crystal  theory  breaking C-H bond distance at the TS [Å]  transition-state H–O distance for the bond being formed [Å]  abs(ν_imag) at the TS, rigid slab [cm^-1]  net Bader charge of the adsorbate at the transition state [e]  ZPE correction to Ea,fwd [eV]
elementary step CHCHCCH(O)CH2CH2CCH* + O* → CHCHCCH(O)CH2CH2CC* + OH* on Rh(100)  rev-vdW-DF2  1.34  1.31  1526  -1.66  -0.10